With r2SCAN+rVV10//rev-vdW-DF2, we obtain for an adlayer of Me-amd on Al-terminated θ-CuAl2(001) (1.46 nm² cell, Me-amd: N,N'-dimethylacetamidinate) (remark: not checked against measurements; the surface itself rearranges) a mean formation energy per adsorbate (4.1 per nm², against CH4(g), NH3(g) and H2(g)) of 3.71 eV.

With PBEsol on rescaled r2SCAN geometries, we obtain for the Mo-O pair (Mo on Cu's site and interstitial O) in Cu (Fm-3m) (108-site supercell, 1.91 Å apart, sharing 4 host neighbours, O beside 5 Cu) (remark: not checked against measurements) a binding energy (positive if they attract) of 0.730 eV.

Calculations on the reaction Mo(C6H6)2* → Mo(cyclo[CCHCHCHCHCH])(C6H6)* + H* on Mo/N-terminated β-Mo2N(001) with RPBE//rev-vdW-DF2 (remark: this method puts whole depositions too far uphill) yield a reaction energy (each species adsorbed separately) of -1.77 eV.

Calculations on P hopping between interstitial positions in orthorhombic TiSi₂ (No. 70) (between jumps P replaces a lattice Si and forces it out, transport along [100], where it is fastest, lattice parameters a, b, c in increasing order) with r2SCAN+rVV10 + harmonic transition-state theory on rescaled r2SCAN geometries and vibrations (remark: not checked against measurements; a lower, broken-up form of the interstitial isn't counted; one saddle of the network is mostly a move of host atoms, with an assumed prefactor; an unconverged hop may be higher; the path seems to pass a lower site, so the real barrier is higher; most of the impurity would be trapped at vacancies, so a measured diffusivity would be lower) yield a log10 of the diffusivity in m²/s (100 °C) of -10.6, a log10 of the diffusivity in m²/s (400 °C) of -9.5, a log10 of the diffusivity in m²/s (800 °C) of -9.0, an activation energy of diffusion (Arrhenius slope at 400 °C) of 0.16 eV and a log10 of the diffusion prefactor D0 in m²/s (400 °C) of -8.3.

Calculations on the gas-phase reaction BMe2(OMe) → BHMe2 + HCHO with CCSD(T)//PBE0-D3(BJ) (remark: not checked against measurements) yield a reaction enthalpy at 298 K of 229.9 kJ/mol.

With ωB97M-V/SMD//B3LYP-D4, we obtain for the aqueous cleavage of the Ge-Ge bond of Ge(OH)3-GeH3 (a cluster model of germanium) by OH⁻ (3 further explicit waters, etchant at 1 mol/L, associative path) (remark: this method missed its lab check) an electronic energy of the product complex relative to the separated reactants of -64.7 kJ/mol.

Calculations on Ge on Si's site in α-quartz SiO2 (P3221) with HSE06 hybrid DFT (remark: this charge state isn't settled) yield a distance from the Ge atom to its nearest neighbour, O (charge 0) of 1.72 Å, a displacement of the Ge atom from the lattice site (charge 0) of 0.04 Å, a distance from the Ge atom to its nearest neighbour, O (charge -2) of 1.81 Å and a displacement of the Ge atom from the lattice site (charge -2) of 0.48 Å.

With LDA on r2SCAN geometries, we obtain for the four-layer cubic inclusion on (0001) in hexagonal Os (No. 194) (for the two interfaces together) (remark: not checked against measurements) a fault energy of 1593 mJ/m².

With DFT (PBEsol), we obtain for (Sr, Zr)-codoped w-GaN with Sr on 4.17% and Zr on 4.17% of cation sites (σ = 0, single SQS configuration, Ga₄₄Sr₂Zr₂N₄₈) (remark: the same calculation in r2SCAN+rVV10 missed its lab check) an optical permittivity perpendicular to c of 6.12 and an optical permittivity along c of 6.33.

With CCSD(T)//ωB97X-D3(BJ), we obtain for the gas-phase electron-impact dissociative ionization PO₂H + e⁻ → O⁺ + P(O)H + 2e⁻ (remark: not checked against measurements) a thermochemical threshold energy at 0 K of 19.25 eV.

With HSE06-D3(BJ)//r2SCAN+rVV10, we obtain for the reaction MoCl5 → MoCl4* + Cl* at a full inhibitor layer of butanethiol (bound by BuSH + OH* → C4H9S* + H2O; 5.7 per nm²) on wurtzite-type CoO(0001) surface with a bridging OH coverage of 5.7 nm⁻² (model of the native oxide of Co) (1.40 nm² surface unit cell) (remark: not checked against measurements; a surface atom is drawn up, over an unknown barrier; its electronic state is in doubt; other bonds change too) a reaction energy (from the separated reactants to the adsorbed products) of -0.52 eV.

Calculations on an In atom (bonded to 5 O; 2.91 Å from the defect) at interstitial H (charge +1; as a hydroxyl; nearest metals Zn at 2.3 Å, Zn at 2.4 Å, Zn at 2.4 Å, Zn at 2.5 Å and Zn at 2.9 Å) in amorphous In-Zn mixed oxide with a molar In-to-Zn ratio of 1:5 with LAK on r2SCAN geometries (remark: such values missed their lab check, which had only other elements; a learned potential made the glass; includes a lasting rearrangement of the glass; the sign means little, as η is near 1) yield a quadrupole coupling C_Q of ¹¹⁵In of -73 MHz.

With r2SCAN+rVV10, we obtain for a Cl atom (in Cl2H2NZr; bonded to Zr; accepting an H bond from N; Cl-Zr 2.52 Å) of the adsorbed product of the step N-ZrCl3* + NH3 → N-ZrCl2(NH2)* + HCl (earlier: ZrCl4 binds at N-H and loses Cl as HCl) on β-Si3N4(0001) with 6.0 NH2 and 6.0 NH per nm² (coverage 0.67 per nm²) (remark: the product may have lower forms) a hydrogen-bond length from H to its acceptor (accepted from N) of 2.30 Å and a height above the adsorbate-free surface's top heavy atom of 1.6 Å.

With r2SCAN-D4//ωB97X-D3(BJ), we obtain for the gas-phase dissociation GeCl3(Me-amd) → GeCl3 + Me-amd (Me-amd: N,N'-dimethylacetamidinato) (remark: not checked against measurements) a bond dissociation energy at 0 K of 3.05 eV.

With PBE0-D3(BJ)//ωB97X-D3(BJ), we obtain for the gas-phase dissociative electron attachment e⁻ + HfF4(thf) → HfF3(thf)⁻ + F (thf: tetrahydrofuran) (remark: not checked against measurements) a thermochemical threshold energy at 0 K of 6.40 eV.

With TASK on r2SCAN geometries, we obtain for Si₃Ge (P-4m2) doped with 1.9×10²⁰ cm⁻³ phosphorus (1.56% of the Ge sites) (ordered alloy, neutral dopants in a periodic supercell, undoped r2SCAN lattice parameters, without SOC) (remark: not checked against measurements) a number of free electrons per dopant of 1.

Calculations on layered hexagonal (held flat) GaN with Sc on 33.3% of the cation sites (clamped to the wurtzite phase's (0001) plane at -1% biaxial strain, one quasi-random Ga32Sc16N48 cell) with DFT-LDA (remark: not checked against measurements) yield a lattice constant a of 3.237 Å and a lattice constant c of 4.844 Å.

Calculations on the Ir(111) surface reaction CpH_ads → Cp_ads + H_ads with harmonic transition-state theory on RPBE//rev-vdW-DF2 yield a log10 of the forward rate constant in s⁻¹ (200 °C) of 7.3, a log10 of the forward rate constant in s⁻¹ (300 °C) of 8.3, a log10 of the forward rate constant in s⁻¹ (400 °C) of 9.1, a log10 of the backward rate constant in s⁻¹ (300 °C, per site at unit coverages) of 4.8 and a log10 of the reaction probability per collision from the gas (300 °C) of -2.1.

Calculations on the etch step *CoCl2 + *Cl → CoCl3(g) (the Co is an adatom, and takes Cl from the terrace) on Co(0001) with 7.1×10¹⁴ Cl/cm² on its terrace (surface unit cell of 0.84 nm²) with transition-state theory on RPBE//r2SCAN+rVV10 (remark: not checked against measurements; the products lie above the transition state) yield a log10 of the rate constant of crossing the barrier in s⁻¹ (from the start of the path, 25 °C) of 10.6, a log10 of the rate constant of crossing the barrier in s⁻¹ (from the start of the path, 250 °C) of 11.4 and a log10 of the rate constant of crossing the barrier in s⁻¹ (from the start of the path, 600 °C) of 11.8.

With RPBE + transition-state theory with r2SCAN vibrations, we obtain for Ni5Al3 (Cmmm) (stoichiometric crystal, with the a axis shorter than b) (remark: the same calculation in r2SCAN missed its lab check on diffusion in compounds; a lower path may exist) a Arrhenius activation energy at 300 °C of the net-transport (not tracer) diffusivity of Al (along a) of 3.29 eV, a log10 of the net-transport (not tracer) diffusivity of Al in cm²/s at 100 °C (along a) of -44.8, a log10 of the net-transport (not tracer) diffusivity of Al in cm²/s at 300 °C (along a) of -29.3 and a log10 of the net-transport (not tracer) diffusivity of Al in cm²/s at 400 °C (along a) of -25.0.

With r2SCAN meta-GGA, we obtain for the Oᵢ–O(C) complex in 4H-SiC (4H polytype, charge 0, C1 but nearly Cs symmetry, atom: the other of the defect's two O, with 2 Si as neighbours) an on-site force constant (stiffest axis, with all other atoms held) of 59.0 eV/Å², an on-site force constant (middle axis, with all other atoms held) of 15.9 eV/Å² and an on-site force constant (softest axis, with all other atoms held) of 5.87 eV/Å².

With harmonic transition-state theory on RPBE//rev-vdW-DF2, we obtain for the reaction Ti(NH2)I3* → Ti(NH)I3* + H* on N/Ti-terminated TiN(100) a log10 of the forward rate constant in s⁻¹ (200 °C) of 0.0, a log10 of the forward rate constant in s⁻¹ (300 °C) of 2.3, a log10 of the forward rate constant in s⁻¹ (400 °C) of 3.8 and a log10 of the backward rate constant in s⁻¹ (300 °C, per site at unit coverages) of 6.4.

Calculations on a surface Ge atom (bonded to Si and 3 Ge; 1.5 Å below the surface's top heavy atom; one of 3 alike) of p(2×2) asymmetric-dimer phase of clean Si₀.₅Ge₀.₅(100) with HSE06 ΔSCF on r2SCAN+rVV10 geometries (remark: one random arrangement of the alloy; a 3p hole stands in for the 3d one) yield a core-level Ge 3d5/2 binding energy (from the vacuum level, calibrated to one measured line) of 33.85 eV and a core-level Ge 3d5/2 binding-energy shift (relative to the substrate's own line) of -0.09 eV.

Calculations on an O atom (in AlClHO; bonded to H and Al; accepting an H bond from O) of the adsorbed product of the step O-AlCl2* + H2O → O-AlCl(OH)* + HCl (earlier: AlCl3 monomer binds at O-H and loses Cl as HCl) on hydroxylated alpha-phase Al₂O₃ (0001) with 15.3 × 10¹⁴ bridging OH groups per cm² (at a coverage of 0.73/nm²) with r2SCAN+rVV10 (remark: the product may have lower forms) yield a bond length O-H of 0.96 Å, a bond length O-Al of 1.78 Å, a hydrogen-bond length from H to its acceptor (accepted from O) of 2.03 Å and a height above the adsorbate-free surface's top heavy atom of 2.2 Å.